DFT results

* Ca7Cd3N2 (space group Cmmm): r²SCAN electronic DOS at the Fermi energy 0.29 per eV per atom
* Sn3GaPd4Ca2 (space group P-4m2): r²SCAN electronic DOS at the Fermi energy 0.51 per eV per atom